DFT results

At the r2SCAN ΔSCF on r2SCAN+rVV10 geometries level, a surface Au atom (bonded to 9 Au, and to Al of the adsorbate; 0.1 Å above the adsorbate-free surface's top heavy atom; one of 2 alike) beside the adsorbed product of the step AlMe3 → AlMe2* + Me* on pristine Au(111) (surface coverage 0.86 nm⁻²) (remark: its lab check passed, but had no case like this; the real surface's full reconstruction is left out; the product may have lower forms) shows an Au 4f7/2 binding energy (referenced to the Fermi level, calibrated to one measured line) of 83.94 eV, an Au 4f7/2 binding energy shift relative to the substrate peak of 0.00 eV, an Au 4f7/2 core-level shift excluding final-state screening, relative to the same line of the substrate of 0.05 eV and a relaxation contribution to the Au 4f7/2 chemical shift with respect to the substrate peak of -0.05 eV.